DFT results

| compound | case | method | remark | reaction enthalpy ΔH at T = 298 K [eV] |
|---|---|---|---|---|
| the reaction Ru(cod)(CO)3(g) + 8 (CH3)2NNH2(g) → Ru(s) + 8 CH3NCH2(g) + 8 HCN(g) + 3 CO(g) + 14 H2(g) | cod: 1,5-cyclooctadiene | ωB97M(2) with measured sublimation enthalpies | the same calculation in ωB97M-V missed its lab check | 12.54 |
| reaction 4/3 AlH3(N(CH3)3)(g) + MoCl4(g) → Mo(s) + 4/3 AlCl3(g) + 4/3 N(CH3)3(g) + 2 H2(g) | - | ωB97M-V with measured sublimation enthalpies | this method missed its lab check | -4.57 |
| reaction Rh(EtCp)(chd)(g) + 9/4 (CH3)3CNH2(g) → Rh(s) + 79/8 C2H4(g) + 9/4 HCN(g) | chd: 1,3-cyclohexadiene | ωB97M-V with measured sublimation enthalpies | this method missed its lab check | 9.37 |
| reaction Ir(C2H4)2Cp(g) + 9 NH3(g) → Ir(s) + 9 HCN(g) + 31/2 H2(g) | - | ωB97M-V with measured sublimation enthalpies | this method missed its lab check | 15.43 |